Simulation summary

ωB97X predicts that HgZnSSe (space group P3m1, No. 156) (+3% biaxial strain in the (0001) plane, other dimensions held) has a calculated VBM–CBM gap of 4.86 eV.
SCAN predicts that ordered AlP0.5Sb0.5 (space group P3m1, No. 156) (at 2 GPa) has a calculated VBM–CBM gap of 0.73 eV.
HSE06 gives the lanthanum yttrium scandium oxide La2YScO6 (space group P-6m2, No. 187) a calculated VBM–CBM gap of 2.99 eV.
PBEsol gives Ti2Au2NiCuZn2 (space group P-4m2) a calculated VBM–CBM gap of 0.00 eV.
HSE06 gives W4Nb3Mo (space group Cm) (+1.5% biaxial strain in the (001) plane, other dimensions held) a calculated VBM–CBM gap of 0.00 eV.
HSE06 gives intermetallic TaPt2 (space group Immm, No. 71) (+2.4% shear strain between [100] and [010]) a calculated VBM–CBM gap of 0.00 eV.
HSE12 predicts that HgCd3STe3 (space group P3m1) (on the lattice of HgZn3STe3) has a calculated VBM–CBM gap of 1.08 eV.
r2SCAN+SOC predicts that intermetallic TaCu6Al (space group P4/mmm, No. 123) (on the lattice of TaPd6Al) has a calculated VBM–CBM gap of 0.00 eV.
In experiments on ZrSSe (P-3m1), the band gap is 1.46 eV (single crystal, n-type, approximate). r2SCAN+rVV10 gives ZrSSe (space group P3m1, No. 156) a calculated VBM–CBM gap of 0.91 eV.
HSE06 gives Zr4FeNi (space group I422) a calculated VBM–CBM gap of 0.00 eV.
HSE06 predicts that intermetallic YMg5Pd3Zn3 (space group Imm2, No. 44) has a calculated VBM–CBM gap of 0.00 eV.
HSE12s gives intermetallic V2Zn5Fe (space group C222, No. 21) (on the lattice of V2AlZn5) a calculated VBM–CBM gap of 0.00 eV.
HSE12s gives intermetallic MgYAu2Hg2 (space group P-3m1, No. 164) (on the lattice of MgYAu2Zn2) a calculated VBM–CBM gap of 0.00 eV.
PBEsol predicts that the sodium lanthanum thallium iodide Na2LaTlI6 (space group R3, No. 146) has a calculated VBM–CBM gap of 2.80 eV.
HSE06+D3 predicts that Br2ICl (space group C2/m, No. 12) (-3% biaxial strain in the (001) plane) has a calculated VBM–CBM gap of 2.22 eV.
rSCAN gives fergusonite LuNbO4 (space group C2/c) a calculated VBM–CBM gap of 4.05 eV.
AM05 gives intermetallic ZrGaAl2 (space group I4/mmm, No. 139) a calculated VBM–CBM gap of 0.00 eV.
HSE06 gives the rhodium zinc antimonide Rh3Zn2Sb (space group P-3m1, No. 164) (+3% uniaxial strain along [11-20], other dimensions held) a calculated VBM–CBM gap of 0.00 eV.
HSEsol predicts that barium pernitride (space group C2/c, No. 15) has a calculated VBM–CBM gap of 0.00 eV.
HSE06 predicts that intermetallic CaAgIn2 (space group Cmcm, No. 63) has a calculated VBM–CBM gap of 0.00 eV.
LDA (VWN) gives the lithium beryllium phosphide LiBeP (space group P4/nmm, No. 129) (+1.5% uniaxial strain along [001]) a calculated VBM–CBM gap of 1.10 eV.
optPBE-vdW gives the cadmium tin selenide Cd5Sn3Se8 (space group R-3m, No. 166) a calculated VBM–CBM gap of 0.00 eV.
HISS predicts that the vanadium boride V3B4 (space group Immm, No. 71) has a calculated VBM–CBM gap of 0.00 eV.
r2SCAN gives ZrFe2Ga (space group Fm-3m) (on the lattice of TiFe2Ga) a calculated VBM–CBM gap of 0.00 eV.
HSE12+SOC gives the copper indium aluminum telluride Cu2InAlTe4 (space group I-4, No. 82) a calculated VBM–CBM gap of 1.54 eV.
HSE06 gives LuInOSe2 (space group P4/nmm, No. 129) a calculated VBM–CBM gap of 1.43 eV.
HSE06 gives the lead germanide PbGe2 (space group Imm2, No. 44) a calculated VBM–CBM gap of 0.00 eV.
HSE06 gives the potassium strontium nickel sulfide K2SrNi2S4 (space group C2/m, No. 12) (remark: doubtful) a calculated VBM–CBM gap of 0.62 eV.
HSE06 predicts that intermetallic V3Rh5 (space group Amm2, No. 38) has a calculated VBM–CBM gap of 0.00 eV.
Experiment gives unstrained WRu (phase not stated) a band gap of 0 eV (a metal, no gap). LDA predicts that intermetallic WRu (space group Pmma, No. 51) (on the lattice of WPt) has a calculated VBM–CBM gap of 0.00 eV.
rSCAN predicts that intermetallic Au5ZnAl2 (space group Cmmm, No. 65) has a calculated VBM–CBM gap of 0.00 eV.
HSE06 predicts that ordered InP0.75Sb0.25 (space group R3m, No. 160) (on the lattice of In4P3As) has a calculated VBM–CBM gap of 0.18 eV.